Calculated properties

When a neutral calcium vacancy defect in petedunnite (ZnCaSi2O6) (Ca-rich limit) is calculated with r²SCAN, the formation energy is 10.45 eV.
When a neutral B vacancy in CaRh3B2 (P6/mmm) (B-rich) is calculated with r²SCAN, the formation energy is 0.98 eV.
When a neutral lanthanum vacancy defect in orthorhombic lanthanum nickel carbide (Amm2, No. 38) (La-rich limit) is calculated with r²SCAN, the formation energy is 3.33 eV.
When a neutral lithium vacancy defect in tetragonal LiKSe (P4/nmm, No. 129) (Li-rich limit) is calculated with r²SCAN, the formation energy is 3.19 eV.